First-principles data

According to r2SCAN+rVV10, IrCo3La2 (R-3m) (remark: doubtful: the cells may be in different spin or electronic states, so their differences needn't come from the stated change) has an energy relative to the composition-weighted average of LaIr2 and LaCo2 in their Fd-3m forms of 46.99 meV/atom.